DFT results

SnCs (space group P-43n); r2SCAN; computed least direct gap: 1.47 eV; computed band gap with spin-orbit coupling: 1.45 eV